Calculated properties

Compound	Space group	Case	Method	Remark	Density of states at the Fermi level [states/(eV atom)]
cubic Al3Sc (scandium trialuminide)	Pm-3m	suspended 0.46 nm diameter [111]-oriented nanowire, 7 atoms per repeat, as Al5Sc2	PBEsol on rescaled r²SCAN geometries	partly reconstructed from the ideal cut; its moments gain little, and may vanish with more k-points	0.810